DFT results

compound; space group; system; theory; calculated min. direct gap [eV]
SrCaPb; Pnma; -; HSE; 0.64
CsCuCl2; Immm; spin-restricted; r²SCAN; 2.47
sulvanite-type Cu3TaSe4; -; -; HSE; 3.01
Ag3VO4; P-43n; -; r²SCAN; 1.24
Na5NbO5; C2/c; -; HSE; 4.18
Ba2OSe; P4/nmm; -; HSE; 3.07
Ca2CoO2Br2; I4/mmm; -; r2SCAN+rVV10; 1.43
Rb2K2O(O2); C2/m; -; HSE; 3.35
GaAsO3; P6_322; -; HSE; 5.03
ScAlO3 perovskite; Pnma; -; GGA-PBE; 4.76
CaZrAsN; P4/nmm; -; HSE; 1.06
Sr4SiI3Br; C2/m; -; r²SCAN; 0.67